DFT results

r²SCAN gives monoclinic aluminum niobate (under uniaxial strain of +3% in the [010] direction, other dimensions fixed) (remark: doubtful: two programs disagree under PBEsol) a shortest center-to-vertex distance in the O coordination polyhedron of 1.796 Å.